First-principles data

formula & space group & theory & result \\
\hline
La2Ga3Al & Fmmm & r²SCAN & ΔH_f -0.75 eV per atom \\
CdGaPS & R3m & r²SCAN & effective mass of holes in the a–b plane 0.36 m₀; effective mass of holes in the c direction 1.4 m₀ \\
(H3O)(HF)3F & P-1 & r2SCAN+rVV10 & convex hull distance ΔE_hull 0.0 meV atom⁻¹; E_coh per atom 3.40 eV per atom; mass per unit volume 1.84 g cm⁻³ \\
CaY5Au6 & Cmmm & r²SCAN & calculated VBM–CBM gap 0.00 eV \\
Ta2FeCoRh2Zn2 & P-4m2 & r²SCAN & total magnetic moment per atom 0.03 μ_B/atom \\
Sr2MgPt3Ge4 & P-4m2 & r²SCAN & strontium electric field gradient (V_zz) 2.54 ×10²¹ V/m²; electric field gradient asymmetry η at the strontium nucleus 0.47; magnitude of the Sr quadrupole coupling constant 18.7 MHz; highest ν_NQR(Sr) 3.06 MHz; magnesium electric field gradient (V_zz) -0.20 ×10²¹ V/m²; electric field gradient asymmetry η at the magnesium nucleus 0.00 \\
CaY2Zn6 & P6/mmm & r²SCAN & nearest-neighbour spacing d(Zn–Zn) 2.55 Å; closest Y–Zn contact distance 3.12 Å; closest Ca–Zn contact distance 3.13 Å \\
K5Eu2Si4O13F & P21/m & HSE & calculated VBM–CBM gap 3.35 eV \\
Ca3Tl5 & Cmcm & r²SCAN & interband part of Im ε(ω) at a photon energy of 3 eV 6.4; interband part of Im ε(ω) at a photon energy of 5 eV 4.4 \\
Nd6N3S4Cl & Pnma & r²SCAN & n(Nd 5d) per atom summed over filled states 1.7; band center ε_5d − E_VBM of occupied Nd states -2.46 eV; n(N 2p) per atom summed over filled states 4.0; band center ε_2p − E_VBM of occupied N states -1.12 eV; n(S 3p) per atom summed over filled states 4.7; band center ε_3p − E_VBM of occupied S states -2.04 eV \\
CuTiPSe5 & P-1 & r2SCAN+rVV10 & shear modulus G 12.6 GPa; modulus of elasticity in tension 32.1 GPa; lateral contraction ratio ν 0.27; mass per unit volume 4.67 g cm⁻³; incompressibility K 20.9 GPa; universal elastic anisotropy index 3.8 \\
Sc2RhGe2 & P4/mbm & r²SCAN & germanium electric field gradient (V_zz) 8.45 ×10²¹ V/m²; electric field gradient asymmetry η at the germanium nucleus 0.72; magnitude of the Ge quadrupole coupling constant 40.0 MHz; highest ν_NQR(Ge) 6.38 MHz \\
BiSb2Te3 & P-3m1 & r2SCAN+rVV10 & percentage of solar radiation absorbed by an opaque slab 34 %; daylight transmission at 10 nm thickness 7 %; hyperbolic bandwidth 0.00 eV; ⟨ε_2^inter⟩ (800–2500 nm) 27 \\
Ni2CuGa & Pmmn & r²SCAN & plasma frequency 5.86 eV; square root of the mean-square Fermi velocity 5.99 ×10⁵ m/s; ρ_0λ product 8.85 ×10⁻¹⁶ Ω m²; ω_p,min 5.02 eV; maximum plasma energy ħω_p 6.38 eV; ρλ product along the best axis 7.16 ×10⁻¹⁶ Ω m² \\
SrCuMg(PO4)2 & P-1 & r2SCAN+U & maximum spin moment within an atomic sphere 0.74 μB \\
UHBr2 & P63/mmc & r2SCAN+rVV10 & n(U 6d) per atom summed over filled states 2.0; n(U 5f) per atom summed over filled states 3.2; band center ε_5f − E_VBM of occupied U states -0.40 eV; n(H 1s) per atom summed over filled states 1.1; band center ε_1s − E_VBM of occupied H states -4.53 eV; n(Br 4p) per atom summed over filled states 5.2 \\
Y4CoIr & C2/c & r²SCAN & Y 4d contribution to N(E_F) in states per eV per Y atom 0.55; Co 3d contribution to N(E_F) in states per eV per Co atom 0.32; Ir 5d contribution to N(E_F) in states per eV per Ir atom 0.14 \\
SrYSi3 & Cmcm & r²SCAN & average Bader volume per Sr atom 21.1 Å³; average Bader volume per Y atom 16.6 Å³; average Bader volume per Si atom 24.7 Å³ \\
HfAs2O7 & C2/c & r²SCAN & closest As–O contact distance 1.66 Å; closest Hf–O contact distance 2.05 Å \\
NiMnTi2O6 & R3 & r2SCAN+U & effective mass of electrons in the (001) plane 9.1 m₀; conduction-band effective mass along c 42 m₀ \\
Rb2Sc2PaS6 & C2/m & r2SCAN+rVV10 & rubidium electric field gradient (V_zz) -6.60 ×10²¹ V/m²; electric field gradient asymmetry η at the rubidium nucleus 0.02; magnitude of the Rb quadrupole coupling constant 21.3 MHz; highest ν_NQR(Rb) 10.7 MHz; scandium electric field gradient (V_zz) 0.55 ×10²¹ V/m²; electric field gradient asymmetry η at the scandium nucleus 0.20 \\
BaCu2Si & Cmcm & r²SCAN & reflectance at a wavelength of 450 nm 40 %; reflectance at a wavelength of 550 nm 43 %; reflectance at a wavelength of 633 nm 45 %; reflectance at a wavelength of 650 nm 45 % \\
CrMn6Ge6 & P6/mmm & r²SCAN & average Bader volume per Cr atom 12.7 Å³; average Bader volume per Mn atom 11.3 Å³; average Bader volume per Ge atom 17.1 Å³ \\
Rb2Pd3US6 & Fmmm & r²SCAN & C11 62.1 GPa; C12 13.2 GPa; C13 39.4 GPa; C22 33.9 GPa; C23 14.9 GPa; C33 60.1 GPa \\